crystal & case & method & remark & barrier for reaching the tetragonal structure [meV per formula unit] \\
\hline
polar orthorhombic (Pca21) Hf$_{0.25}$Zr$_{0.75}$O$_{2}$ with Sr on 6.25% of the cation sites and compensating vacancies on 3.12% of the O sites & stress-free, one quasi-random Zr23Hf7Sr2O62 cell, uniform polarization reversal through the tetragonal structure & HSE06 on r2SCAN+rVV10 geometries & not checked against measurements; the tetragonal structure is distorted; the reversed state isn't stable & 29.9 \\